gas-phase abstraction reaction of MoO2Cl2 with CH3 to give MoO2Cl and CH3Cl by transition-state theory with Eckart tunneling on ωB97M-V//ωB97X-D3(BJ) (remark: not checked against measurements) -> log₁₀ reaction probability per collision (100 °C, high-pressure limit) -12.3, log₁₀ reaction probability per collision (200 °C, high-pressure limit) -10.6, log₁₀ reaction probability per collision (300 °C, high-pressure limit) -9.4, log₁₀ reaction probability per collision (400 °C, high-pressure limit) -8.6
Al(C2H5)3 + HI → Al(C2H5)2I + C2H6 (gas-phase protonolysis) by transition-state theory with Eckart tunneling on ωB97M-V//ωB97X-D3(BJ) (remark: this method missed its lab check on rates; overstated, as the saddle lies below the reactants) -> log₁₀ reaction probability per collision (100 °C, high-pressure limit) -4.2, log₁₀ reaction probability per collision (200 °C, high-pressure limit) -4.2, log₁₀ reaction probability per collision (300 °C, high-pressure limit) -4.2, log₁₀ reaction probability per collision (400 °C, high-pressure limit) -4.1